First-principles data

r²SCAN+U run on alluaudite-type NaCu₄As₃O₁₂ finished: electrons per atom (filled shells, O 2p) = 5.1, band centre from the valence band top (filled shells, O 2p) = -2.87 eV
r2SCAN meta-GGA run on Fe₂MnTaC [P4/mmm] finished: electrons per atom (filled shells, Ta 5d) = 3.9, band centre from the Fermi level (filled shells, Ta 5d) = -2.92 eV, electrons per atom (filled shells, Mn 3d) = 5.8, band centre from the Fermi level (filled shells, Mn 3d) = -2.30 eV, electrons per atom (filled shells, Fe 3d) = 6.7, band centre from the Fermi level (filled shells, Fe 3d) = -2.81 eV
r2SCAN meta-GGA run on Ga₃InBa₂Ge₄ [P4̄m2] finished: electrons per atom (filled shells, Ga 4s) = 1.2, band centre from the Fermi level (filled shells, Ga 4s) = -6.52 eV, electrons per atom (filled shells, Ga 4p) = 2.1, band centre from the Fermi level (filled shells, Ga 4p) = -4.13 eV, electrons per atom (filled shells, Ge 4s) = 1.4, band centre from the Fermi level (filled shells, Ge 4s) = -8.54 eV
r2SCAN meta-GGA run on GaTi₂Zr [P4/mmm] finished: electrons per atom (filled shells, Ga 4p) = 2.6, band centre from the Fermi level (filled shells, Ga 4p) = -2.61 eV